Simulation summary

compound	space group	system	functional	remark	result
tantalum tungsten molybdenum nitride TaWMo₂N₄	C2	neutral antisite W on the Mo sublattice (site 1 of 2), 24-atom simulation cell, with respect to the elemental phases	PET-OMat-S (machine-learned potential)	-	ΔEf 0.38 eV
stannite Cu₂ZnGeSe₄	I4̄2m	substitutional Hg on the Zn site, 1-in-4 replacement	r2SCAN+D3(BJ)	-	calculated energy of the lowest unoccupied state relative to the highest occupied state 0.084 eV
intermetallic HfRhNi₂	P4/mmm	neutral Rh vacancy defect, 32-atom simulation cell, with respect to the elemental phases	optPBE-vdW	doubtful: it includes the strain energy of another functional's geometry	ΔEf 1.88 eV
vanadium molybdenum chromium nitride VMo₂CrN₄	P3m1	neutral vanadium vacancy defect, 32-atom host supercell	hybrid DFT (HSE06)	-	D(E) averaged from about 0.4 eV below to about 0.4 eV above EF 0.210 states/eV per atom; spin polarization near EF 8.53 %; net μ_spin per cell 9.471 μ_B; maximum local spin moment 2.461 μ_B